Calculated properties

GGA-PBEsol predicts that CrNiP$_{2}$ (P-3m1) has a ΔH$_{f}$ of -0.5 eV per atom.

GGA-PBE gives KNi$_{2}$In$_{9}$ (P6/mmm) a largest local magnetic moment (spin contribution) of 0.000 μB.

HSE06 hybrid DFT gives manganese dichloride (C2/m) (biaxially strained by -1% in the (001) plane) a net spin moment of 0.0 μ_B/atom.

GGA-PBEsol predicts that Li$_{6}$AsPO$_{8}$ (P23) has a m$_{e}$* of 0.62 m0.

MACE-MPA-0 (machine-learned potential) gives AuNi$_{2}$Sn (Amm2) (remark: without LO-TO splitting) a top zone-centre optical mode of 193 cm^-1.

PET-OMat-S (machine-learned potential) predicts that PbZnTe2 (R-3m) (remark: without LO-TO splitting) has a top zone-centre optical mode of 116 cm^-1.

revTPSS predicts that a sheet of Bi4Se3Te3 has a hole effective mass (harmonic mean over directions) of 0.650 m0.

r2SCAN meta-GGA gives CoRuAl$_{2}$ (P4/mmm) (remark: doubtful: it includes the strain energy of another functional's geometry) a ΔH$_{f}$ of -0.6 eV per atom.